Calculated properties

vdW-DF3-opt2 run on Hf2MoAu in P4/mmm finished: lowest optical-branch frequency at the BZ center (negative for an imaginary mode) = 83.10 cm⁻¹
mBJ run on MgTiO3 in R32, No. 155, using the MgHfO3 cell parameters finished: calculated Eg = 2.4 eV [measured: unstrained MgTiO3 (R-3): band gap 3.7 eV (298 K)]
mBEEF run on VNb4N5 in P-6m2, No. 187 finished: atomic volume = 10 A^3/atom
PBEsol run on Nb2W2CN3 in Pmm2, No. 25 finished: bulk modulus B = 363 GPa
MS0 run on Ti2TaSn in Cmcm, No. 63 finished: density of states within about 0.2 eV of the Fermi energy = 0.825 states/eV per atom
HSE06 run on Mn3ZnC in Pm-3m, No. 221, +2.4% (110) biaxial strain, out-of-plane dimension fixed finished: calculated Eg = 0.0 eV
r2SCAN run on β-TeO3, (11-20) plane strained biaxially by -4.5% finished: E(ε) − E(0) = 54.95 meV per atom, average of the two in-plane principal stresses (tension taken as positive) = -18.25 GPa
r2SCAN run on WC-type RuB, +2% (10-10) biaxial strain, out-of-plane dimension fixed finished: density of states within about 0.2 eV of the Fermi energy = 0.272 states/eV per atom, average vF = 6.720 10⁵ m/s, E(ε) − E(0) = 19.79 meV per atom, average of the two in-plane principal stresses (tension taken as positive) = 14.97 GPa
PBEsol run on Mg4Ta2O9 in P6_3/m, No. 176 finished: bulk modulus B = 127 GPa
HSE06 run on β-ZnMoO4, +3% [001] uniaxial strain, lateral dimensions fixed finished: lowest optical-branch frequency at the BZ center (negative for an imaginary mode) = 59.82 cm⁻¹
MACE-MPA-0 (machine-learned potential) run on Rh2NiInB in P4/mmm, No. 123 finished: formation enthalpy = -0.4 eV atom⁻¹
PBEsol run on BeHgZnSe3 in Imm2, No. 44 (remark: without LO-TO splitting) finished: top zone-centre optical mode = 486 cm⁻¹